DFT results

non-crystalline Ge35Se38Te27 / r²SCAN+rVV10 (remark: a learned potential made the glass; this method failed its lab check; its conductivities tend to be low) / AF thermal conductivity at 100 K: 0.126 W/(m·K) / AF thermal conductivity at 150 K: 0.133 W/(m·K) / AF thermal conductivity at 200 K: 0.136 W/(m·K) / AF thermal conductivity at 250 K: 0.138 W/(m·K) / AF thermal conductivity at 400 K: 0.140 W/(m·K) / AF thermal conductivity at 500 K: 0.140 W/(m·K)
non-crystalline Si–C–N–H (17 at.% Si, 64 at.% C, 5 at.% N and 14 at.% H, 2.744 g/cc) / r²SCAN+rVV10 (remark: a learned potential made the glass; the glass is under strong stress; this method failed its lab check; its conductivities tend to be low) / AF thermal conductivity at 600 K: 1.77 W/(m·K)
non-crystalline Hf0.6La0.27Si0.13O1.865 / r²SCAN+rVV10 (remark: a learned potential made the glass; this method failed its lab check; its conductivities tend to be low) / AF thermal conductivity at 600 K: 0.839 W/(m·K)
amorphous As13Ge10Te77 / r²SCAN+rVV10 (remark: a learned potential made the glass; this method failed its lab check; its conductivities tend to be low) / AF thermal conductivity at 100 K: 0.120 W/(m·K) / AF thermal conductivity at 150 K: 0.124 W/(m·K) / AF thermal conductivity at 200 K: 0.125 W/(m·K) / AF thermal conductivity at 250 K: 0.126 W/(m·K) / AF thermal conductivity at 400 K: 0.127 W/(m·K) / AF thermal conductivity at 500 K: 0.127 W/(m·K)